Simulation summary

| crystal | space group | system | functional | γ$_{surf}$ [J/m²] |
|---|---|---|---|---|
| Cu$_{2}$ClBr (010) | Pmc2$_{1}$ | t$_{film}$ = 13.2 Å | PET-OMAD-S (machine-learned potential) | -0.08 |